When ordered Mg0.5Zn0.5F2 in Cmmm (-0.8% uniaxial strain along [010]) is calculated with HSE06@PBE, the calculated E_g (direct) is 7.809 eV.
When the barium zirconium lead oxide Ba2ZrPbO6 in P4/mmm is calculated with DFT (PBEsol) (remark: doubtful), the hole effective mass (harmonic mean over directions) is 1.196 m0.
We ran PBE+D3(BJ) on Mg4ZnO5 in I4/m (remark: doubtful) and found that its hole effective mass (harmonic mean over directions) is 2.551 m0.
We ran DFT (PBE) on A15 IrNb3 and found that its DOS near E_F (about ±0.2 eV) is 0.669 states/eV per atom.
When the sodium hafnium molybdenum oxide Na2HfMoO6 in R3 (+1.5% uniaxial strain along [1-100]) is calculated with PBE0@PBE, the calculated E_gap is 4.03 eV.
When the titanium tin selenide TiSnSe4 in P2/m is calculated with DFT (PBEsol) (remark: doubtful: it includes the strain energy of another functional's geometry), the ΔH_f is -0.72 eV per atom.
When the titanium vanadium nitride Ti3V2N5 in R-3m (at 15 GPa) is calculated with DFT (PBEsol) (remark: doubtful), the DOS near E_F (about ±0.2 eV) is 0.461 states/eV per atom.
When the rubidium calcium scandium nitride RbCaScN2 in P-4m2 is calculated with DFT (PBE), the softest optical mode frequency at q = 0 (negative if unstable) is -39.62 cm^-1.
When GaInN4ScY in P2/m is calculated with DFT (PBE) (remark: doubtful: the gap is so narrow that the bands may be inverted), the CBM effective mass is 0.08 m0.
We ran rev-vdW-DF2 on a nanosheet of SSe5Sn2Ti and found that its calculated E_gap is 0.00 eV.
When CNTaW in Pmm2 is calculated with DFT (PBEsol) (remark: without LO-TO splitting), the highest Γ-point phonon frequency is 684 cm^-1.
When intermetallic Mg2Ag3In3 in P-6m2 (-1.2% biaxial strain in the (0001) plane) is calculated with DFT (PBE), the DOS near E_F (about ±0.2 eV) is 0.294 states/eV per atom, the strain-induced change in total energy is 1.650 meV atom⁻¹ and the average in-plane stress (tensile positive) is -0.911 GPa.